Calculated properties

1. gas-phase protolysis Cu(acac)2 + HN(CH3)2 → Cu(N(CH3)2)(acac) + Hacac, Hacac: acetylacetone (enol), acac: acetylacetonate: ωB97X-D3(BJ) Cu-N distance (new bond in the first product) 1.81 Å, Cu-N Mayer bond order (new bond in the first product) 1.02, Hirshfeld charge on the Cu in the first product 0.49 e, H-O distance (new bond in the second product) 1.01 Å, H-O Mayer bond order (new bond in the second product) 0.86